Simulation summary

## CsAtF2 (space group R-3m)
r2SCAN shifted to the HSE06 gap results
direct absorption onset at α = 1 μm⁻¹: 5.13 eV
calculated absorption onset energy minus bandgap: 1.89 eV
direct absorption onset at α = 10 μm⁻¹: 5.91 eV
α_direct at λ = 589 nm: 0.00 per μm
photovoltaic efficiency limit of a 0.5 μm film from direct optical transitions: 0.2 %

## YCd4O(BO3)3 (space group Cm)
r2SCAN shifted to the HSE06 gap results
direct absorption onset at α = 1 μm⁻¹: 4.83 eV
calculated absorption onset energy minus bandgap: 1.08 eV
direct absorption onset at α = 10 μm⁻¹: 5.73 eV
α_direct at λ = 589 nm: 0.00 per μm
photovoltaic efficiency limit of a 0.5 μm film from direct optical transitions: 0.0 %

## Rb3SmCl6 (space group P21/c)
r2SCAN+rVV10 shifted to the HSE06 gap results
remark: 4f levels left out
direct absorption onset at α = 1 μm⁻¹: 6.81 eV
calculated absorption onset energy minus bandgap: 0.09 eV
direct absorption onset at α = 10 μm⁻¹: 6.93 eV
α_direct at λ = 589 nm: 0.00 per μm
photovoltaic efficiency limit of a 0.5 μm film from direct optical transitions: 0.0 %

## Ca2TiSnSi2O10 (space group P-1, No. 2)
r2SCAN shifted to the HSE06 gap results
direct absorption onset at α = 1 μm⁻¹: 5.23 eV
calculated absorption onset energy minus bandgap: 0.19 eV
direct absorption onset at α = 10 μm⁻¹: 5.49 eV
α_direct at λ = 589 nm: 0.00 per μm
photovoltaic efficiency limit of a 0.5 μm film from direct optical transitions: 0.0 %

## CsTlSeO3 (space group P-3m1, No. 164)
r2SCAN shifted to the HSE06 gap results
direct absorption onset at α = 1 μm⁻¹: 3.95 eV
calculated absorption onset energy minus bandgap: 0.11 eV
direct absorption onset at α = 10 μm⁻¹: 4.24 eV
α_direct at λ = 589 nm: 0.00 per μm
photovoltaic efficiency limit of a 0.5 μm film from direct optical transitions: 0.1 %

## Rb2Pa(PO4)2 (space group P-3)
r2SCAN shifted to the HSE06 gap results
direct absorption onset at α = 1 μm⁻¹: 5.00 eV
calculated absorption onset energy minus bandgap: 1.84 eV
direct absorption onset at α = 10 μm⁻¹: 5.14 eV
α_direct at λ = 589 nm: 0.00 per μm
photovoltaic efficiency limit of a 0.5 μm film from direct optical transitions: 0.2 %

## C15H13BrO5S (space group P-1, No. 2)
r2SCAN+rVV10 shifted to the HSE06 gap results
direct absorption onset at α = 1 μm⁻¹: 3.80 eV
calculated absorption onset energy minus bandgap: 0.39 eV
direct absorption onset at α = 10 μm⁻¹: 3.86 eV
α_direct at λ = 589 nm: 0.00 per μm
photovoltaic efficiency limit of a 0.5 μm film from direct optical transitions: 0.4 %

## cesium thallium cerium fluoride CsTlCeF6 (space group P312, No. 149)
r2SCAN shifted to the HSE06 gap results
direct absorption onset at α = 1 μm⁻¹: 3.95 eV
calculated absorption onset energy minus bandgap: 0.24 eV
direct absorption onset at α = 10 μm⁻¹: 4.33 eV
α_direct at λ = 589 nm: 0.00 per μm
photovoltaic efficiency limit of a 0.5 μm film from direct optical transitions: 0.1 %

## C15H16O3S (space group Pc, No. 7)
r2SCAN+rVV10 shifted to the HSE06 gap results
direct absorption onset at α = 1 μm⁻¹: 4.27 eV
calculated absorption onset energy minus bandgap: 0.07 eV
direct absorption onset at α = 10 μm⁻¹: 4.37 eV
α_direct at λ = 589 nm: 0.00 per μm
photovoltaic efficiency limit of a 0.5 μm film from direct optical transitions: 0.0 %

## AlPS4 (space group C2/m, No. 12)
r2SCAN+rVV10 shifted to the HSE06 gap results
direct absorption onset at α = 1 μm⁻¹: 3.50 eV
calculated absorption onset energy minus bandgap: 0.51 eV
direct absorption onset at α = 10 μm⁻¹: 4.09 eV
α_direct at λ = 589 nm: 0.00 per μm
photovoltaic efficiency limit of a 0.5 μm film from direct optical transitions: 1.3 %

## rubidium thallium titanium oxide RbTlTiO3 (space group Cmcm, No. 63)
r2SCAN shifted to the HSE06 gap results
direct absorption onset at α = 1 μm⁻¹: 4.34 eV
calculated absorption onset energy minus bandgap: 0.19 eV
direct absorption onset at α = 10 μm⁻¹: 4.65 eV
α_direct at λ = 589 nm: 0.00 per μm
photovoltaic efficiency limit of a 0.5 μm film from direct optical transitions: 0.0 %

## pectolite (NaCa2Si3O8(OH))
r2SCAN shifted to the HSE06 gap results
direct absorption onset at α = 1 μm⁻¹: 7.33 eV
calculated absorption onset energy minus bandgap: 0.57 eV
direct absorption onset at α = 10 μm⁻¹: 8.30 eV
α_direct at λ = 589 nm: 0.00 per μm
photovoltaic efficiency limit of a 0.5 μm film from direct optical transitions: 0.0 %